Computed values

According to r2SCAN ΔSCF on r2SCAN+rVV10 geometries, a Hf atom (bonded to 4 N, and to 2 O of the surface) of intact adsorbed Hf(NEtMe)4 on Mo(110)-(2×1)-O (θ = 1/2, 3-fold hollow sites) (surface coverage 0.55 nm⁻²) (remark: not checked against measurements; at best metastable, as a reacted form is lower; less sure for a transition metal in a compound) has a core-level Hf 4f7/2 binding-energy shift (relative to Hf bonded to 4 N in gaseous Hf(NEtMe)4, after adding the adsorbate-free surface's work function) of 0.62 eV, an initial-state part of the Hf 4f7/2 shift (relative to Hf bonded to 4 N in gaseous Hf(NEtMe)4, after adding the adsorbate-free surface's work function) of 2.31 eV and a final-state (screening) part of the Hf 4f7/2 shift (relative to Hf bonded to 4 N in gaseous Hf(NEtMe)4, after adding the adsorbate-free surface's work function) of -1.69 eV.
According to PBEsol ΔSCF on r2SCAN+rVV10 geometries, a Hf atom (in Cl3Hf; bonded to 3 Cl, and to C of the surface) of the adsorbed product of the step C-H* + HfCl4 → C-HfCl3* + HCl on diamond(111) slab whose top C atoms each bear a single H (surface coverage 1.14 nm⁻²) (remark: not checked against measurements; the product may have lower forms; less sure, as electrons probably drifted into a level that the hole pulls down; less sure for a transition metal in a compound) has a Hf 4f7/2 binding energy shift relative to Hf bonded to 4 Cl in gas-phase HfCl4 of -2.67 eV.
According to r2SCAN ΔSCF on r2SCAN+rVV10 geometries, a Hf atom (in a molecule with no bond to the surface; bonded to 2 Cl and 10 C) of intact adsorbed HfCp2Cl2 on β-Si3N4(0001) surface with 6.0 NH2 and 6.0 NH groups per nm² (surface coverage 0.67 nm⁻²) (remark: not checked against measurements; less sure for a transition metal in a compound) has a core-level Hf 4f7/2 binding-energy shift (relative to Hf bonded to 2 Cl and 10 C in gaseous HfCp2Cl2) of -1.14 eV, an initial-state part of the Hf 4f7/2 shift (relative to Hf bonded to 2 Cl and 10 C in gaseous HfCp2Cl2) of -0.40 eV and a final-state (screening) part of the Hf 4f7/2 shift (relative to Hf bonded to 2 Cl and 10 C in gaseous HfCp2Cl2) of -0.74 eV.
At the PBEsol ΔSCF on r2SCAN+rVV10 geometries level, a surface Hf atom (bonded to 6 O, and to N of the adsorbate; 1.4 Å below the adsorbate-free surface's top heavy atom; one of 2 alike) beside intact adsorbed benzotriazole on clean monoclinic HfO2(-111) slab (surface coverage 0.76 nm⁻²) (remark: its lab check passed, but had no case like this; at best metastable, as a reacted form is lower; less sure for a transition metal in a compound) shows a Hf 4f7/2 BE shift from the substrate signal of 0.11 eV.
According to HSE06 ΔSCF on r2SCAN+rVV10 geometries, a Hf atom (bonded to 4 N, and to O of the surface) of intact adsorbed Hf(NMe2)4 on bare hexagonal La2O3(0001) (coverage 0.83 per nm²) (remark: not checked against measurements; a little less sure, as it converged slowly; less sure for a transition metal in a compound) has a Hf 4f7/2 core-level binding energy shift relative to hafnium bonded to 4 nitrogen atoms in gas-phase tetrakis(dimethylamido)hafnium of -0.24 eV.
At the r2SCAN ΔSCF on r2SCAN+rVV10 geometries level, a Hf atom (in Cl3Hf; bonded to 3 Cl, and to 3 Ta of the surface) of the adsorbed product of the step HfCl4 → HfCl3* + Cl* on Ta(110) (clean surface) (surface coverage 0.81 nm⁻²) (remark: not checked against measurements; the product may have lower forms; less sure for a transition metal in a compound) shows a work-function-corrected Hf 4f7/2 binding energy shift vs. Hf with 4 bonded Cl neighbours in HfCl4 vapour (Φ of the adsorbate-free surface added) of -4.31 eV, a hafnium 4f7/2 chemical shift (initial-state part, relative to hafnium bonded to 4 Cl in HfCl4 vapour, after adding the work function of the surface without adsorbates) of -0.72 eV and a final-state (FS) term of the Hf 4f7/2 CLS (ref. Hf bound to 4 Cl in HfCl4 gas, adsorbate-free surface WF added) of -3.59 eV.